Simulation summary

- baddeleyite (zirconium oxide), O-site Se, charge +1, spin 1/2, on the O site with 3 Zr at a mean 2.09 Å, about C1 symmetry, nucleus: Zr with 6 O at 2.05 to 2.28 Å and 1 Se at 2.54 Å, 2.54 Å from the atom with the most spin: r²SCAN on HSE06 geometries (remark: this charge is never the stable one) ⁹¹Zr quadrupole coupling constant CQ 32.0 MHz, N↑ − N↓ in the atom's Voronoi cell 0.031 electrons
- HfZrO4 (Pc), Al on Zr's site next to W on Hf's site, polar orthorhombic phase, Hf and Zr in alternate (001) planes, charge +2, spin 1/2, about C1 symmetry, nucleus: Zr with 7 O at 2.05 to 2.53 Å, 2.53 Å from the atom with the most spin: HSE06 ⁹¹Zr quadrupole coupling constant CQ -38.8 MHz, ηQ 0.66, N↑ − N↓ in the atom's Voronoi cell -0.004 electrons, atomic s spin population ρs (PAW sphere) -0.001 electrons, Nd↑ − Nd↓ in the atom's PAW sphere -0.003 electrons